Computed values

Calculations on the point defect Mo(Ta) in NbTa3Li4O12 in R3 with the study of a defect (r²SCAN, against HSE06's band edges) yield a defect's formation energy in mid-gap, under the growth that favours it of -0.48 eV.